First-principles data

DFT (PBE) run on TaMn₄Al₈ (space group I4/mmm) finished: theoretical bandgap energy = 0.00 eV
DFT (PBEsol) run on Cr₃GaP (space group P4̄2₁m) finished: theoretical bandgap energy = 0.00 eV